DFT results

Task: estimate the HSE06 ΔSCF on r²SCAN geometries result for an O atom (neighbours Zn at 1.91 Å (which has 4 O), Zn at 2.06 Å (5 O), In at 2.15 Å (5 O), In at 2.35 Å (6 O); 1.79 Å from the defect) at an O vacancy (charge +2; the missing O was bonded to 1 In, 1 Ga and 1 Zn; nearest metals In at 2.1 Å, Ga at 2.3 Å, Zn at 2.4 Å, In at 3.0 Å and In at 3.4 Å) in amorphous InGaZnO4 (remark: not checked against measurements; a learned potential made the glass; without the cell's charged background, about 0.2 eV higher per unit of positive charge).
Answer: O 1s core-level binding energy shift relative to the O average in the defect-free film 0.35 eV

Task: estimate the HSE06-D3(BJ)//r²SCAN+rVV10 result for the reaction O-H* + Hf(OtBu)4 → O-Hf(OtBu)3* + tBuOH (Hf(OtBu)4 = tetrakis(tert-butoxo)hafnium) at a full inhibitor layer of bis(dimethylamino)dimethylsilane (bound by SiMe2(NMe2)2 + H* → SiC4H12N* + C2H7N; 2.1 per nm²) on amorphous SiO2 with 4.1×10¹⁴ OH/cm² (1.45 nm² cell) (remark: not checked against measurements; one patch of a glass that a learned potential made; the slab has a lower form).
Answer: energy of the transition state with respect to the separated reactants 0.87 eV, reaction energy before product desorption, relative to the separated reactants 0.14 eV and reaction energy to the fully separated products, referenced to the separated reactants 0.16 eV